Computed values

1. silver–tellurium neutral-atom pair in isolation, lowest-energy state found, with respect to the isolated atoms: scalar-relativistic Hartree-Fock (remark: not checked against measurements) interaction energy (0.35 Å apart) 9145.8 eV, interaction energy (0.4 Å apart) 6346.3 eV, interaction energy (0.45 Å apart) 4609.2 eV, interaction energy (0.5 Å apart) 3437.2 eV, interaction energy (0.6 Å apart) 1961.5 eV, interaction energy (0.7 Å apart) 1137.6 eV